Calculated properties

Rh5Zn2SiB2 [P4/mbm, No. 127]; DFT (r2SCAN); Rh–B nearest-neighbor distance 2.14 Å; Rh–Si nearest-neighbor distance 2.48 Å; Zn–B nearest-neighbor distance 2.60 Å